First-principles data

Crystal & Space group & Theory & Result \\
\hline
Cs1 H4 N1 O1 & P2$_{1}$/c & r²SCAN+rVV10 & stiffness matrix element C$_{44}$ 14.0 GPa; stiffness matrix element C$_{55}$ 13.1 GPa; stiffness matrix element C$_{66}$ 16.2 GPa; stiffness matrix element C$_{15}$ 0.8 GPa; stiffness matrix element C$_{25}$ -0.1 GPa; stiffness matrix element C$_{35}$ 0.2 GPa \\
Ge1 Te6 V1 & C2/m & r²SCAN+rVV10 & stiffness matrix element C$_{46}$ -4.2 GPa \\
Ca2 Sn1 Sr1 Te4 & P2/m & r²SCAN+rVV10 & stiffness matrix element C$_{46}$ 13.4 GPa \\
Co1 In5 Tm1 & P4/mmm & r2SCAN & stiffness matrix element C$_{11}$ 138 GPa; stiffness matrix element C$_{12}$ 45.5 GPa; stiffness matrix element C$_{13}$ 51.9 GPa; stiffness matrix element C$_{33}$ 136 GPa; stiffness matrix element C$_{44}$ 34.5 GPa; stiffness matrix element C$_{66}$ 42.5 GPa \\
Y3Pd2Ga4 & C2/m & r2SCAN & stiffness matrix element C$_{44}$ 53.7 GPa; stiffness matrix element C$_{55}$ 53.7 GPa; stiffness matrix element C$_{66}$ 47.7 GPa; stiffness matrix element C$_{15}$ -14.7 GPa; stiffness matrix element C$_{25}$ -12.1 GPa; stiffness matrix element C$_{35}$ -12.8 GPa \\
Ca2 Hf1 P4 Sc1 & P2/m & r2SCAN & stiffness matrix element C$_{44}$ 61.0 GPa; stiffness matrix element C$_{55}$ 59.7 GPa; stiffness matrix element C$_{66}$ 47.7 GPa; stiffness matrix element C$_{15}$ -22.1 GPa; stiffness matrix element C$_{25}$ 22.8 GPa; stiffness matrix element C$_{35}$ -0.7 GPa \\
Ag2 Ir1 Y8 & C2/m & r2SCAN & stiffness matrix element C$_{46}$ 6.0 GPa \\
Hf1 Sb1 Sc1 & P4/nmm & r2SCAN & stiffness matrix element C$_{11}$ 120 GPa; stiffness matrix element C$_{12}$ 76.1 GPa; stiffness matrix element C$_{13}$ 71.0 GPa; stiffness matrix element C$_{33}$ 177 GPa; stiffness matrix element C$_{44}$ 39.4 GPa; stiffness matrix element C$_{66}$ 76.6 GPa \\
YSc5N6 & C2/m & r2SCAN & stiffness matrix element C$_{46}$ -10.8 GPa \\
Na2 O6 Si2 Zn1 & C2/c & r2SCAN & stiffness matrix element C$_{44}$ 24.5 GPa; stiffness matrix element C$_{55}$ 48.8 GPa; stiffness matrix element C$_{66}$ 37.4 GPa; stiffness matrix element C$_{15}$ 13.1 GPa; stiffness matrix element C$_{25}$ 22.0 GPa; stiffness matrix element C$_{35}$ 7.0 GPa \\
B1 Pt3 & P222$_{1}$ & r2SCAN & stiffness matrix element C$_{44}$ 34.4 GPa; stiffness matrix element C$_{55}$ 161 GPa; stiffness matrix element C$_{66}$ 43.6 GPa \\
Sc4As3 & I-43d & r2SCAN & stiffness matrix element C$_{11}$ 172 GPa; stiffness matrix element C$_{12}$ 50.9 GPa; stiffness matrix element C$_{44}$ 41.3 GPa \\